Simulation summary

According to vdW-DF-C09, a neutral H interstitial in VMo2NbS8 (Cm) (24-atom cell, from the pure elements) (remark: doubtful: it includes the strain energy of another functional's geometry) has a formation energy of -0.4 eV.

According to SCAN+rVV10, a neutral Hf_As center (next to 2 Hf, 4 Pd and 2 Ti) in Hf2TiPd4As4 (P1) (33-atom cell, from the pure elements) (remark: doubtful: it includes the strain energy of another functional's geometry) has a formation energy of 0.8 eV.

According to DFT-PBEsol, a neutral Cu vacancy (site 2 of 2) in YCu6Ga6 (C2/m) (26-atom cell, from the pure elements) has a formation energy of 0.9 eV.

According to DFT-PBEsol, a neutral Ti vacancy (site 3 of 3) in ZrTi3C2S2 (P3m1) (32-atom cell, from the pure elements) has a formation energy of 5.3 eV.